Computed values

a free-standing (101) slab of tetragonal (P42/nmc) Hf0.5Zr0.5O2 with 5 cation layers (Miller indices referred to a 3.6 × 3.6 × 5.2 Å cell, alternating Hf and Zr planes, 1 O adsorbed as peroxide per 45 Å² cell on each surface) was studied in one-shot HSE06 on r2SCAN+rVV10 orbitals and geometries (remark: not checked against measurements; the k-mesh can miss a band edge), where its mean IE of the two faces equals 7.71 eV, its mean electron affinity of the two faces equals 2.88 eV and its calculated band gap (counting any surface states) equals 4.83 eV.
Within DFT-LDA, a 5-layer stack of BN in Ab Ca Ab Ba Ac stacking (sites labeled bottom to top, uppercase for anions and lowercase for cations) (remark: not checked against measurements; the LDA lacks long-range dispersion) is found to have an interlayer E_bind (per interface) of 10.23 meV/Å².
Within r2SCAN + defect scattering theory, W on Al's site in Al3Ti (space group I4/mmm) (the 4d Al site, D022 structure) (remark: not checked against measurements) is found to have a direction-averaged residual resistivity per atomic percent in the dilute limit of 44.3 μΩ cm per at.%, an a-axis residual resistivity per atomic percent in the dilute limit of 43.0 μΩ cm per at.% and a dilute-limit defect resistivity per at.% for current along c of 46.9 μΩ cm per at.%.
As on Si's site next to N on C's site in 4H-SiC (space group P63mc) (4H polytype, charge +1, spin 1/2, on the hexagonal site of C and the quasi-cubic site of Si, about Cs symmetry, nucleus: N with 3 Si at 1.80 to 1.81 Å, part of the defect, 2.39 Å from the atom with the most spin) was studied in HSE06 hybrid DFT, where its site-projected net spin of p character (PAW sphere) equals 0.162 electrons.
Ga_Si in beta-Si3N4 (charge 0, spin 1/2, about Cs symmetry, nucleus: N with 3 Si at 1.74 to 1.76 Å, 2.82 Å from the atom with the most spin, mean of 2 alike) was studied in r2SCAN on HSE06 geometries, where its ¹⁴N nuclear quadrupole coupling constant equals -1.29 MHz and its spin density integrated over the atom's Voronoi cell equals 0.109 electrons.
Within rev-vdW-DF2//PBE0-D3(BJ), the gas-phase reaction SiH3OC(CF3)(CHC(CF3)(O)) → SiH2OC(CF3)(CHC(CF3)(O)) + H is found to have an enthalpy of reaction at 298 K of 173.1 kJ mol⁻¹.
Within HSE06 on r2SCAN geometries, a Zn atom (bonded to 4 O; 3.03 Å from the defect) at an O vacancy (charge 0; the missing O was bonded to 2 Ga and 1 Zn; nearest metals Ga at 1.3 Å, Ga at 1.3 Å, Zn at 3.0 Å, Zn at 3.0 Å and Zn at 3.5 Å) in amorphous In-Ga-Zn oxide (In:Ga:Zn = 1:3:6) (remark: such values missed their lab check; a learned potential made the glass; includes a lasting rearrangement of the glass; the sign means little, as η is near 1) is found to have a C_Q (e²qQ/h) of ⁶⁷Zn of -16.4 MHz.
B on Ga's site next to a vacancy of Ga in wurtzite GaN (space group P63mc) (net spin 1 μB at charge -2 and 0 μB at charge -3) was studied in DD-r2SCAN, where its charge-state transition level (3−/2−) referenced to the VBM equals 2.58 eV and its charge-state transition level (3−/2−) under the CBM equals 1.11 eV.
MoO2Cl2 adsorbed on a full inhibitor layer of 1,3-dimethylimidazol-2-ylidene (bound by IMe → C5H7N2* + ½ H2; 3.4 per nm²), less one molecule per cell, on bare TiN(100) slab (A = 1.78 nm², P = 10 Pa) was studied in transition-state theory on rev-vdW-DF2//r2SCAN+rVV10 (remark: not checked against measurements; its electronic state is in doubt; with estimated vibrations), where its log10 of the fractional coverage of physisorbed or chemisorbed intact molecules in equilibrium with the gas at 400 °C, not counting reactions equals 0.0.
Within transition-state theory on r2SCAN+rVV10, HfCl4 adsorbed on Cu(111) (clean surface) (A = 0.88 nm² per cell) is found to have an Arrhenius parameter E_a of molecular desorption at 250 °C of 1.13 eV, a log10(A_des / s⁻¹) for molecular desorption at 250 °C of 16.5, a log10 of the rate coefficient for molecular desorption in s⁻¹ at 150 °C of 3.0, a log10 of the rate coefficient for molecular desorption in s⁻¹ at 250 °C of 5.6, a log10 of the rate coefficient for molecular desorption in s⁻¹ at 350 °C of 7.4 and a log10 of the rate coefficient for molecular desorption in s⁻¹ at 450 °C of 8.6.
*SiCl2N(C(CH3)(NCH3))(CH3) → *SiClN(C(CH3)(NCH3))(CH3) + *Cl on NiSi(111) (Ni/Si-term.) was studied in RPBE//rev-vdW-DF2 (remark: not checked against measurements), where its ΔE_r (each adsorbed species calculated separately) equals -0.37 eV.
An O atom (bonded to 2 In and 1 Zn; 3.36 Å from the defect) at an O vacancy (charge 0; the missing O was bonded to 2 In and 1 Ga; nearest metals In at 1.7 Å, Ga at 1.7 Å, In at 1.8 Å, Zn at 3.4 Å and In at 3.8 Å) in low-density amorphous InGaZnO4 (4.75 g/cm³) was studied in LAK on r2SCAN geometries (remark: such values missed their lab check; a learned potential made the glass), where its electric quadrupole coupling constant C_Q of the O-17 nucleus equals 2.94 MHz.
Within r2SCAN+rVV10, a single Ru adatom on Mo(110) with 0.25 ML Pd substituted into the top layer (remark: the added element's arrangement is assumed) is found to have an exchange-reaction energy with a surface atom of -0.688 eV.
Within optB88-vdW//r2SCAN+rVV10, (cyclopentadienyl)tris(dimethylamido)hafnium adsorbed on a full inhibitor layer of butanal (bound by butanal → C4H7O* + ½ H2; 3.8 per nm²) on Ru(0001) (clean surface) (A = 1.57 nm² per cell) (remark: not checked against measurements) is found to have an adsorption energy for molecular (undissociated) adsorption, negative if favourable of -0.96 eV.
Within r2SCAN-D4//ωB97X-D3(BJ), the gas-phase dissociative electron attachment e⁻ + WF5(OtBu) → WF5 + OtBu⁻ (remark: not checked against measurements) is found to have an E_th (thermochemical, 0 K) of 2.58 eV.
Within transition-state theory on r2SCAN+rVV10, the reaction O-H* + HfCp(NMe2)3 → O-Hf(C5H5)(NMe2)2* + HNMe2 (HfCp(NMe2)3 = (cyclopentadienyl)tris(dimethylamido)hafnium) at a full inhibitor layer of acetic acid (bound by AcOH + OH* → C2H3O2* + H2O; 3.4 per nm²) on OH-terminated amorphous SiO2 (4.1 OH nm⁻²) (A = 1.45 nm², P = 10 Pa) (remark: not checked against measurements; an unconfirmed saddle; one patch of a glass that a learned potential made; the slab has a lower form; with estimated vibrations) is found to have a log10(r_net / s⁻¹) per site at 150 °C, competing reactions neglected of -4.4, a log10(r_net / s⁻¹) per site at 250 °C, competing reactions neglected of -4.6 and a log10(r_net / s⁻¹) per site at 350 °C, competing reactions neglected of -4.6.
Within HSE06 on r2SCAN geometries, an O atom (bonded to 1 In and 3 Zn; 3.41 Å from the defect) at an O vacancy (charge 0; the missing O was bonded to 1 In, 1 Ga and 2 Zn; nearest metals In at 1.5 Å, Zn at 2.2 Å, Zn at 2.3 Å, Ga at 2.7 Å and Zn at 3.5 Å) in amorphous phase of In-Ga-Zn-O with 1:1:2 cation stoichiometry (remark: such values missed their lab check; a learned potential made the glass) is found to have an electric quadrupole coupling constant C_Q of the O-17 nucleus of -3.88 MHz.
Within r2SCAN+rVV10//rev-vdW-DF2, scission of chemisorbed SiClCH3 into adsorbed SiCH3 and adsorbed Cl on CsCl-type RuSi(110) with Ru/Si termination (remark: the same calculation in rev-vdW-DF2 missed its lab check) is found to have an intrinsic activation energy of the surface step, from the adsorbed reactant of 0.47 eV.
P on Si's site at the stacking fault on (110) in WSi2 (space group I4/mmm) (with a shift of 1/4[1-11]) was studied in r2SCAN meta-GGA (remark: not checked against measurements), where its segregation energy at the site closest to the fault plane (negative = bound) equals 0.220 eV and its E_seg at the most stable site near the fault, negative for binding equals 0.043 eV.
Within ωB97X-D3(BJ), gaseous YCl⁺ (doublet, cation of: yttrium monochloride) is found to have a Hirshfeld charge q(Y) of 1.14 e, a Hirshfeld charge q(Cl) of -0.14 e, a Hirshfeld atomic spin population of yttrium of 0.98 and a Hirshfeld atomic spin population of chlorine of 0.02.
An O atom (bonded to 3 Ga; 2.52 Å from the defect) at interstitial H (charge -1; as H on metal; nearest metals Ga at 1.5 Å, Ga at 1.8 Å, Ga at 3.0 Å, Ga at 3.1 Å and Ga at 3.2 Å) in amorphous Ga-Zn oxide (Ga:Zn = 5:1) was studied in r2SCAN meta-GGA (remark: not checked against measurements; a learned potential made the glass; usually not the lowest form at this charge; without the cell's charged background, about 0.2 eV higher per unit of positive charge; with the core hole its sign may differ), where its ΔE_B(O 1s, initial state) with respect to the pristine-film O average equals -0.15 eV and its initial-state chemical shift of the O 1s XPS binding energy from the same atom's defect-free value equals -0.42 eV.
Within r2SCAN meta-GGA, a Zn atom (bonded to 4 O; 3.73 Å from the defect) at an O vacancy holding one H (charge -1; as H on metal; the missing O was bonded to 1 In and 2 Ga; nearest metals Ga at 1.8 Å, Ga at 1.8 Å, In at 2.1 Å, Ga at 3.6 Å and Ga at 3.6 Å) in amorphous phase of In-Ga-Zn-O with 2:3:1 cation stoichiometry (remark: such values missed their lab check; a learned potential made the glass; it may ionize in a larger cell; metals trap two of the electrons, and in HSE06 such forms are almost never as stable as charge +1) is found to have a C_Q (e²qQ/h) of ⁶⁷Zn of 21.2 MHz and an asymmetry parameter of the nuclear quadrupole interaction of 0.45.
Within LAK ΔSCF on r2SCAN geometries, a Ga atom (with a share of the trapped electrons; neighbours O at 1.83, 1.89 and 1.90 Å; nearest metal Zn at 2.60 Å; 1.55 Å from the defect) at an O vacancy (charge 0; the missing O was bonded to 1 Ga and 2 Zn; nearest metals Ga at 1.6 Å, Zn at 1.6 Å, Zn at 1.7 Å, Zn at 3.2 Å and Ga at 3.3 Å) in amorphous Ga-Zn-O with Ga:Zn = 1:5 (remark: not checked against measurements; a learned potential made the glass) is found to have a Ga 2p core-level binding energy shift relative to the Ga average in the defect-free film of -0.19 eV.
the gas-phase dissociative ionization e⁻ + Zn(OtBu) → Zn⁺ + OtBu + 2 e⁻ was studied in CCSD(T)//ωB97X-D3(BJ) (remark: not checked against measurements), where its E_th (thermochemical, 0 K) equals 10.87 eV.
the uncharged aqueous species [TaBr(OH)4(H2O)] (octahedral coordination, spin singlet) was studied in B3LYP-D4/C-PCM with 12 explicit outer waters, where its d_avg(Ta–Br) equals 2.933 Å, its mean bond length ⟨Ta–OH⟩ equals 1.917 Å, its average Ta–O_w bond distance equals 2.216 Å, its number of solute–H···OH₂ hydrogen bonds to the outer waters equals 6 and its n_HB accepted from outer-shell waters equals 4.
Within rev-vdW-DF2, the reaction CHC* → CH* + C* on Ir(111) is found to have a r‡(C–C), breaking bond of 2.29 Å, an absolute value of the transition-state imaginary frequency, frozen slab of 171 cm⁻¹, a net charge on the adsorbate at the saddle point (Bader partitioning) of -0.63 e and a ZPE difference between transition state and initial state of -0.03 eV.
Within DFT (PBEsol), wurtzite-structure AlN containing 12.5 at.% boron and 12.5 at.% yttrium relative to total cations (0 GPa, Al36B6Y6N48 quasirandom supercell, single configuration, one polar domain) (remark: not checked against measurements) is found to have an e33 piezoelectric coefficient of 1.40 C/m2, an e31 piezoelectric coefficient of -0.68 C/m2, an e15 piezoelectric coefficient of -0.46 C/m2 and an effective e31 of a clamped film of -1.42 C/m2.
Within PBEsol ΔSCF on r2SCAN+rVV10 geometries, a surface Zn atom (bonded to 4 O; 1.3 Å below the adsorbate-free surface's top heavy atom; one of 2 alike) beside intact adsorbed MeOH on hydroxylated w-ZnO(0001) with a bridging OH coverage of 5.6 nm⁻² (at a coverage of 0.92/nm²) (remark: the slab has an unscreened polarization field; the slab's own field lowers the top's lines by roughly 0.2 eV against the substrate's; a bond of the surface opens) is found to have a binding energy offset of the zinc 2p3/2 photoemission peak from the substrate's own peak of 0.24 eV.
A Ga atom (bonded to 4 O; 2.68 Å from the defect) at interstitial H (charge -1; as a hydroxyl; nearest metals Ga at 2.4 Å, Zn at 2.4 Å, Ga at 2.7 Å, Ga at 2.8 Å and Ga at 2.8 Å) in amorphous Ga-Zn oxide (Ga:Zn = 1:1) was studied in HSE06 on r2SCAN geometries (remark: such values missed their lab check; a learned potential made the glass; metals trap two of the electrons, and in HSE06 such forms are almost never as stable as charge +1; includes a lasting rearrangement of the glass), where its nuclear quadrupole coupling constant C_Q of ⁷¹Ga equals 7.5 MHz.
Within rev-vdW-DF2, the transition state for diffusion of N into the Si-terminated tetragonal MoSi2(112) surface (1.2 × 10¹⁴ N atoms/cm², between the preferred adsorption site and the preferred site up to 2.15 Å below the surface) is found to have a vertical position of N above the clean surface's outermost atoms of -0.39 Å, a nearest-neighbor N–Si distance of 1.71 Å and a Bader charge of the nitrogen atom of -1.92 e.
A Si dangling bond (backed by three Si, a centre of the Pb family) near the interface of interface between SiO2 and Si(110) (0.9 Å deep in Si, measured from interface 2) was studied in HSE06 hybrid DFT (remark: one site in one model; shallow levels aren't counted), where its stable charge state q for E_F = E_V (Si) equals 1 e and its equilibrium charge state at E_F = E_C in Si equals 0.00 e.
SiCl4/r-TiO2(110) (clean) (coverage 0.87 per nm², reacted: split into SiCl3 (on O and Ti) and Cl (on Ti), 1 Si-Cl bond opened) was studied in RPBE-D3//r2SCAN+rVV10 (remark: not checked against measurements; depends on the slab's thickness; other products may be lower), where its energy of reactive adsorption from the gas phase, negative for exothermic adsorption equals -1.71 eV.